amorphous InGaZnO4, Ga atom (bonded to 4 O at 1.83 to 1.87 Å), defect-free, quenched sample 8 by r2SCAN with semicore states (remark: such values missed their lab check; a learned potential made the glass) -> ⁷¹Ga QCC (C_Q) 12.7 MHz
OH-terminated α-cristobalite SiO$_{2}$(101), 4.9 single SiOH/nm², reaction O-AlCl2* + H2O → O-AlCl(OH)* + HCl (co-reactant's ligand exchange; following O-H* + AlCl3 → O-AlCl2* + HCl; the grafted Al is bonded to one O and one OH of the surface), 1.63 nm² surface cell by r2SCAN+rVV10 (remark: this method missed its lab check on barriers; a higher saddle may lie on the way) -> activation energy with respect to the adsorbed reactant 1.11 eV, apparent activation energy (TS relative to the separated reactants) 0.10 eV, E$_{a}$,rev (from adsorbed products) 0.39 eV, E$_{a}$,overall incl. desorption (largest energy increase from any state to a later one) 1.23 eV